Calculated properties

Cd1 Hg3 Te7 Zn3 (R3m) by Stillinger-Weber (force field) -> C44 14.48 GPa, Poisson's ratio from the Hill-averaged bulk and shear moduli 0.334, polycrystalline longitudinal elastic wave velocity v_l 3.227 km s⁻¹, transverse wave speed c_T in a polycrystalline solid 1.610 km s⁻¹, Debye temperature Θ_D from the average sound velocity 170.7 K
L12 TiIr3 (Pm-3m), at 2 GPa by DFT-LDA -> C44 269.2 GPa, Poisson's ratio from the Hill-averaged bulk and shear moduli 0.263, polycrystalline longitudinal elastic wave velocity v_l 5.723 km s⁻¹, transverse wave speed c_T in a polycrystalline solid 3.245 km s⁻¹, Debye temperature Θ_D from the average sound velocity 448.4 K
Co1 Pd2 Pt1 S6 (R-3) by MACE-MPA-0 (machine-learned potential) -> C44 6.96 GPa, Poisson's ratio from the Hill-averaged bulk and shear moduli 0.424, polycrystalline longitudinal elastic wave velocity v_l 4.004 km s⁻¹, transverse wave speed c_T in a polycrystalline solid 1.456 km s⁻¹, Debye temperature Θ_D from the average sound velocity 187.8 K
CeIrAl4Ga2 (P4/mmm) by PET-OMat-S (machine-learned potential) -> C44 60.11 GPa, Poisson's ratio from the Hill-averaged bulk and shear moduli 0.252, polycrystalline longitudinal elastic wave velocity v_l 4.979 km s⁻¹, transverse wave speed c_T in a polycrystalline solid 2.866 km s⁻¹, Debye temperature Θ_D from the average sound velocity 356.7 K
As2 Li4 Sr1 (R-3m) by PET-MAD-S 1.6 (machine-learned potential) -> C44 25.75 GPa, Poisson's ratio from the Hill-averaged bulk and shear moduli 0.165, polycrystalline longitudinal elastic wave velocity v_l 5.048 km s⁻¹, transverse wave speed c_T in a polycrystalline solid 3.198 km s⁻¹, Debye temperature Θ_D from the average sound velocity 391.2 K
Al5 Nb1 Ni2 (I4/mmm) by MACE-MPA-0 (machine-learned potential) -> C44 110.5 GPa, Poisson's ratio from the Hill-averaged bulk and shear moduli 0.243, polycrystalline longitudinal elastic wave velocity v_l 7.270 km s⁻¹, transverse wave speed c_T in a polycrystalline solid 4.237 km s⁻¹, Debye temperature Θ_D from the average sound velocity 582.8 K
Bi2 Cd1 K2 Rb2 (R-3m) by SevenNet-l3i5 (machine-learned potential) -> C44 2.41 GPa, Poisson's ratio from the Hill-averaged bulk and shear moduli 0.317, polycrystalline longitudinal elastic wave velocity v_l 1.991 km s⁻¹, transverse wave speed c_T in a polycrystalline solid 1.032 km s⁻¹, Debye temperature Θ_D from the average sound velocity 92.17 K
Al5 Nb1 Ti2 (I4/mmm) by PET-OMAD-S (machine-learned potential) -> C44 98.16 GPa, Poisson's ratio from the Hill-averaged bulk and shear moduli 0.229, polycrystalline longitudinal elastic wave velocity v_l 7.037 km s⁻¹, transverse wave speed c_T in a polycrystalline solid 4.171 km s⁻¹, Debye temperature Θ_D from the average sound velocity 550.0 K
ordered Mg0.6Hg0.2Zn0.2S (R3m) by SevenNet-0 (machine-learned potential) -> C44 17.13 GPa, Poisson's ratio from the Hill-averaged bulk and shear moduli 0.335, polycrystalline longitudinal elastic wave velocity v_l 4.773 km s⁻¹, transverse wave speed c_T in a polycrystalline solid 2.378 km s⁻¹, Debye temperature Θ_D from the average sound velocity 278.2 K
Cu8 Ga4 Mn2 Sc1 Ti1 (I4/mmm) by PET-OMat-S (machine-learned potential) -> C44 79.68 GPa, Poisson's ratio from the Hill-averaged bulk and shear moduli 0.352
ordered ZnS0.5Te0.5 (I-42d) by Stillinger-Weber (force field) -> C44 44.19 GPa, Poisson's ratio from the Hill-averaged bulk and shear moduli 0.332, polycrystalline longitudinal elastic wave velocity v_l 5.241 km s⁻¹, transverse wave speed c_T in a polycrystalline solid 2.630 km s⁻¹, Debye temperature Θ_D from the average sound velocity 303.7 K
RbNaPb2Bi2 (P3m1) by DFT (PBEsol) -> C44 11.71 GPa, Poisson's ratio from the Hill-averaged bulk and shear moduli 0.299, polycrystalline longitudinal elastic wave velocity v_l 2.141 km s⁻¹, transverse wave speed c_T in a polycrystalline solid 1.147 km s⁻¹, Debye temperature Θ_D from the average sound velocity 114.2 K
Mg4 O7 Zn3 (R-3m) by MACE-MPA-0+D3(BJ) (machine-learned potential) -> C44 74.48 GPa, Poisson's ratio from the Hill-averaged bulk and shear moduli 0.276, polycrystalline longitudinal elastic wave velocity v_l 7.596 km s⁻¹, transverse wave speed c_T in a polycrystalline solid 4.226 km s⁻¹, Debye temperature Θ_D from the average sound velocity 658.9 K
Co2 Ga1 Mn4 Si1 (P-4m2) by PET-OMat-S (machine-learned potential) -> C44 136.6 GPa, Poisson's ratio from the Hill-averaged bulk and shear moduli 0.264, polycrystalline longitudinal elastic wave velocity v_l 6.420 km s⁻¹, transverse wave speed c_T in a polycrystalline solid 3.638 km s⁻¹, Debye temperature Θ_D from the average sound velocity 533.5 K
La2 Pt5 Si2 (P4/mmm) by SevenNet-0 (machine-learned potential) -> C44 32.30 GPa, Poisson's ratio from the Hill-averaged bulk and shear moduli 0.403, polycrystalline longitudinal elastic wave velocity v_l 3.617 km s⁻¹, transverse wave speed c_T in a polycrystalline solid 1.456 km s⁻¹, Debye temperature Θ_D from the average sound velocity 184.9 K
Fe1 Ge2 Hf1 Mn1 (I-4m2) by PET-OMat-S (machine-learned potential) -> C44 58.92 GPa, Poisson's ratio from the Hill-averaged bulk and shear moduli 0.408, polycrystalline longitudinal elastic wave velocity v_l 4.341 km s⁻¹, transverse wave speed c_T in a polycrystalline solid 1.713 km s⁻¹, Debye temperature Θ_D from the average sound velocity 233.4 K
Cr1 F6 Mg1 Rb1 (P312) by DFT (PBEsol) -> C44 15.20 GPa, maximum local spin moment 2.800 μB, Poisson's ratio from the Hill-averaged bulk and shear moduli 0.308, polycrystalline longitudinal elastic wave velocity v_l 4.424 km s⁻¹, transverse wave speed c_T in a polycrystalline solid 2.329 km s⁻¹, Debye temperature Θ_D from the average sound velocity 308.5 K
Co1 In1 S7 Y3 (P6_3) by SevenNet-0 (machine-learned potential) -> C44 20.47 GPa, Poisson's ratio from the Hill-averaged bulk and shear moduli 0.322, polycrystalline longitudinal elastic wave velocity v_l 4.390 km s⁻¹, transverse wave speed c_T in a polycrystalline solid 2.251 km s⁻¹, Debye temperature Θ_D from the average sound velocity 271.2 K
K2NiF4-type calcium orthosilicate by rigid-ion Morse (force field) -> C44 80.45 GPa, Poisson's ratio from the Hill-averaged bulk and shear moduli 0.305, polycrystalline longitudinal elastic wave velocity v_l 8.693 km s⁻¹, transverse wave speed c_T in a polycrystalline solid 4.605 km s⁻¹, Debye temperature Θ_D from the average sound velocity 689.0 K
Mo4 Ni1 W1 (P3m1) by EAM (force field) -> C44 43.96 GPa, Poisson's ratio from the Hill-averaged bulk and shear moduli 0.334, polycrystalline longitudinal elastic wave velocity v_l 4.226 km s⁻¹, transverse wave speed c_T in a polycrystalline solid 2.111 km s⁻¹, Debye temperature Θ_D from the average sound velocity 276.9 K
Ag3 Cd1 Y4 (P4/mmm) by PET-MAD-S 1.6 (machine-learned potential) -> C44 34.96 GPa, Poisson's ratio from the Hill-averaged bulk and shear moduli 0.307, polycrystalline longitudinal elastic wave velocity v_l 3.914 km s⁻¹, transverse wave speed c_T in a polycrystalline solid 2.067 km s⁻¹, Debye temperature Θ_D from the average sound velocity 237.0 K
Mg3PN3 (P63/mmc), on the lattice of Mg3BN3 by DFT (PBEsol) -> C44 86.30 GPa, Poisson's ratio from the Hill-averaged bulk and shear moduli 0.345, polycrystalline longitudinal elastic wave velocity v_l 7.979 km s⁻¹, transverse wave speed c_T in a polycrystalline solid 3.879 km s⁻¹, Debye temperature Θ_D from the average sound velocity 560.8 K
Al1 Co2 Cu1 (P4/mmm) by EAM (force field) -> C44 57.19 GPa, Poisson's ratio from the Hill-averaged bulk and shear moduli 0.322, polycrystalline longitudinal elastic wave velocity v_l 4.434 km s⁻¹, transverse wave speed c_T in a polycrystalline solid 2.274 km s⁻¹, Debye temperature Θ_D from the average sound velocity 326.0 K
Ba2 Ge2 O1 Y2 (I4/mmm) by MACE-MPA-0+D3(BJ) (machine-learned potential) -> C44 17.81 GPa, Poisson's ratio from the Hill-averaged bulk and shear moduli 0.237, polycrystalline longitudinal elastic wave velocity v_l 3.948 km s⁻¹, transverse wave speed c_T in a polycrystalline solid 2.317 km s⁻¹, Debye temperature Θ_D from the average sound velocity 255.5 K
Au2 Pb1 Sb1 (P4/mmm) by SevenNet-l3i5 (machine-learned potential) -> C44 4.17 GPa, Poisson's ratio from the Hill-averaged bulk and shear moduli 0.427, polycrystalline longitudinal elastic wave velocity v_l 2.574 km s⁻¹, transverse wave speed c_T in a polycrystalline solid 0.916 km s⁻¹, Debye temperature Θ_D from the average sound velocity 105.2 K
Cs2GaInI6 (P4/mmm) by MACE-MPA-0 (machine-learned potential) -> C44 7.03 GPa, Poisson's ratio from the Hill-averaged bulk and shear moduli 0.278, polycrystalline longitudinal elastic wave velocity v_l 2.335 km s⁻¹, transverse wave speed c_T in a polycrystalline solid 1.294 km s⁻¹, Debye temperature Θ_D from the average sound velocity 120.9 K
Mg1 Pt8 (I4/mmm) by GFN1-xTB (tight binding) -> C44 46.03 GPa, Poisson's ratio from the Hill-averaged bulk and shear moduli 0.407, polycrystalline longitudinal elastic wave velocity v_l 3.356 km s⁻¹, transverse wave speed c_T in a polycrystalline solid 1.331 km s⁻¹, Debye temperature Θ_D from the average sound velocity 178.1 K
Ge1 La2 Ru4 Sb3 (P-4m2) by DFT (PBEsol) -> C44 37.95 GPa, Poisson's ratio from the Hill-averaged bulk and shear moduli 0.384, polycrystalline longitudinal elastic wave velocity v_l 4.541 km s⁻¹, transverse wave speed c_T in a polycrystalline solid 1.971 km s⁻¹, Debye temperature Θ_D from the average sound velocity 242.3 K
Co2 Cr1 Ni9 (P4/mmm) by DFT (PBEsol) -> C44 152.6 GPa, Poisson's ratio from the Hill-averaged bulk and shear moduli 0.292, polycrystalline longitudinal elastic wave velocity v_l 6.397 km s⁻¹, transverse wave speed c_T in a polycrystalline solid 3.467 km s⁻¹, Debye temperature Θ_D from the average sound velocity 526.2 K
Al3 Rh2 (P-3m1) by PET-OMat-S (machine-learned potential) -> C44 47.91 GPa, Poisson's ratio from the Hill-averaged bulk and shear moduli 0.336, polycrystalline longitudinal elastic wave velocity v_l 5.857 km s⁻¹, transverse wave speed c_T in a polycrystalline solid 2.909 km s⁻¹, Debye temperature Θ_D from the average sound velocity 388.9 K
In1 N2 Y3 (P6_3/mmc) by PET-MAD-S 1.6 (machine-learned potential) -> C44 64.40 GPa, Poisson's ratio from the Hill-averaged bulk and shear moduli 0.236, polycrystalline longitudinal elastic wave velocity v_l 5.763 km s⁻¹, transverse wave speed c_T in a polycrystalline solid 3.389 km s⁻¹, Debye temperature Θ_D from the average sound velocity 420.3 K
Al5 Pt1 (P-3m1) by EAM (force field) (remark: doubtful: it relaxed to a cell whose proportions differ from the given one's by over 8%) -> C44 33.19 GPa, Poisson's ratio from the Hill-averaged bulk and shear moduli 0.328, polycrystalline longitudinal elastic wave velocity v_l 4.966 km s⁻¹, transverse wave speed c_T in a polycrystalline solid 2.511 km s⁻¹, Debye temperature Θ_D from the average sound velocity 333.0 K